Computed values

Task: estimate the r2SCAN result for the metal atom (of those within 4 Å) whose 1s level changes most at an O vacancy (charge +2) in amorphous In-Ga mixed oxide with a molar In-to-Ga ratio of 1:2 (remark: such values missed their lab check, which had only other elements; a learned potential made the glass; some sites include a lasting rearrangement of the glass).
Answer: mean absolute nuclear quadrupole coupling constant C_Q of indium-115 across 16 sites where that atom is indium 278 MHz, ¹¹⁵In nuclear quadrupole coupling constant C_Q (absolute value, minimum over 16 indium sites) 127 MHz, ¹¹⁵In C_Q magnitude (max. of 16 In sites) 427 MHz and SD (1σ) of abs(C_Q) for ¹¹⁵In over 16 In sites 88 MHz

Q: What does LAK on r²SCAN geometries give for a metal with a share of the trapped electrons at an O vacancy (charge 0) in amorphous In2O3 (remark: such values missed their lab check, which had only other elements; a learned potential made the glass; most sites may ionize in a larger cell; some sites aren't minima in HSE06; some sites include a lasting rearrangement of the glass)?
A: The mean absolute nuclear quadrupole coupling constant C_Q of indium-115 across 37 sites where that atom is indium is 209 MHz, the ¹¹⁵In nuclear quadrupole coupling constant C_Q (absolute value, minimum over 37 indium sites) is 78 MHz, the ¹¹⁵In C_Q magnitude (max. of 37 In sites) is 456 MHz, the SD (1σ) of abs(C_Q) for ¹¹⁵In over 37 In sites is 81 MHz, the site-averaged magnitude of C_Q for ¹¹⁵In coordinated to 3 O (5 sites) is 262 MHz and the site-averaged magnitude of C_Q for ¹¹⁵In coordinated to 4 O (21 sites) is 218 MHz.

Task: estimate the LAK on r²SCAN geometries result for the metal atom (of those within 4 Å) whose 1s level changes most at an O vacancy (charge +2) in amorphous In-Ga-Zn-O (In:Ga:Zn = 2:1:1) (remark: such values missed their lab check, which had only other elements; a learned potential made the glass; some sites include a lasting rearrangement of the glass).
Answer: mean absolute nuclear quadrupole coupling constant C_Q of indium-115 across 17 sites where that atom is indium 280 MHz, ¹¹⁵In nuclear quadrupole coupling constant C_Q (absolute value, minimum over 17 indium sites) 162 MHz, ¹¹⁵In C_Q magnitude (max. of 17 In sites) 460 MHz, SD (1σ) of abs(C_Q) for ¹¹⁵In over 17 In sites 97 MHz and site-averaged magnitude of C_Q for ¹¹⁵In coordinated to 5 O (9 sites) 262 MHz

Task: estimate the r2SCAN result for the nearest metal to an H on metal at interstitial H (charge -1) in amorphous In-Ga-Zn oxide (In:Ga:Zn = 1:2:1) (remark: such values missed their lab check, which had only other elements; a learned potential made the glass; some sites include a lasting rearrangement of the glass; most sites probably have a lower form).
Answer: mean absolute nuclear quadrupole coupling constant C_Q of indium-115 across 4 sites where that atom is indium 385 MHz, ¹¹⁵In nuclear quadrupole coupling constant C_Q (absolute value, minimum over 4 indium sites) 323 MHz, ¹¹⁵In C_Q magnitude (max. of 4 In sites) 480 MHz and SD (1σ) of abs(C_Q) for ¹¹⁵In over 4 In sites 76 MHz

Q: What does r2SCAN give for the nearest metal to an H on metal at an O vacancy holding two H (charge +2) in amorphous In-Zn mixed oxide with a molar In-to-Zn ratio of 1:1 (remark: such values missed their lab check, which had only other elements; a learned potential made the glass; some sites include a lasting rearrangement of the glass)?
A: The mean absolute nuclear quadrupole coupling constant C_Q of indium-115 across 4 sites where that atom is indium is 155 MHz, the ¹¹⁵In nuclear quadrupole coupling constant C_Q (absolute value, minimum over 4 indium sites) is 104 MHz, the ¹¹⁵In C_Q magnitude (max. of 4 In sites) is 193 MHz and the SD (1σ) of abs(C_Q) for ¹¹⁵In over 4 In sites is 45 MHz.

Task: estimate the HSE06 on r²SCAN geometries result for a metal with a share of the trapped electrons at an O vacancy holding one H (charge -1; with two electrons trapped on metals) in low-density amorphous InGaZnO4 (5.53 g/cm³) (remark: such values missed their lab check, which had only other elements; a learned potential made the glass; some sites may ionize in a larger cell; some sites aren't minima in HSE06; some sites include a lasting rearrangement of the glass; most sites are probably less stable than at charge +1).
Answer: ¹¹⁵In NQCC magnitude abs(C_Q), averaged over the 3 sites where it is bonded to 4 O and 1 H 285 MHz

Task: estimate the HSE06 on r²SCAN geometries result for a metal with a share of the trapped electrons at an O vacancy holding one H (charge -1; with two electrons trapped on metals) in amorphous In-Ga-Zn oxide (In:Ga:Zn = 3:1:2) (remark: such values missed their lab check, which had only other elements; a learned potential made the glass; most sites may ionize in a larger cell; some sites aren't minima in HSE06; some sites include a lasting rearrangement of the glass; most sites are probably less stable than at charge +1).
Answer: ¹¹⁵In NQCC magnitude abs(C_Q), averaged over the 4 sites where it is bonded to 4 O and 1 H 282 MHz and site-averaged magnitude of C_Q for ¹¹⁵In coordinated to 5 O (7 sites) 255 MHz

Q: What does r2SCAN give for a metal with a share of the trapped electrons at interstitial H (charge -1; with two electrons trapped on metals) in amorphous In-Ga-Zn-O (In:Ga:Zn = 2:1:2) (remark: such values missed their lab check, which had only other elements; a learned potential made the glass; most sites may ionize in a larger cell; some sites aren't minima in HSE06; most sites include a lasting rearrangement of the glass; most sites are probably less stable than at charge +1)?
A: The site-averaged magnitude of C_Q for ¹¹⁵In coordinated to 5 O (9 sites) is 244 MHz.

Task: estimate the r2SCAN result for a metal with a share of the trapped electrons at interstitial H (charge -1; with two electrons trapped on metals) in amorphous In-Ga-Zn-O (In:Ga:Zn = 5:1:3) (remark: such values missed their lab check, which had only other elements; a learned potential made the glass; most sites may ionize in a larger cell; some sites aren't minima in HSE06; most sites include a lasting rearrangement of the glass; most sites are probably less stable than at charge +1).
Answer: site-averaged magnitude of C_Q for ¹¹⁵In coordinated to 5 O (7 sites) 202 MHz